Simulation summary

| formula | symmetry | case | functional | remark | result |
|---|---|---|---|---|---|
| Hg$_{3}$S$_{2}$Te$_{2}$Zn | P3m1 | +1.2% (0001) biaxial strain | r2SCAN | - | cell volume per atom 29.5 A^3/atom |
| O$_{8}$PbSn$_{3}$ | Pm | +2% biaxial (001) strain at constant perpendicular cell length | CAM-B3LYP | - | photon energy at which the absorption coefficient reaches 10 μm⁻¹ 5.301 eV; spectral reflectance at 589 nm 10.23 %; optical constant n at 589 nm 1.940; 589 nm extinction coefficient 0.000; optical constant n at 193 nm 2.255; 193 nm extinction coefficient 0.494 |
| Pb$_{3}$Se$_{4}$Te$_{2}$Zn$_{3}$ | P3m1 | - | r2SCAN | - | hole effective mass m$_{h}$* harmonically averaged over directions 0.333 m_0 |
| CoO$_{6}$SbSr$_{2}$ | I4/m | - | r2SCAN | not the ground state; doubtful | cell volume per atom 12.5 A^3/atom |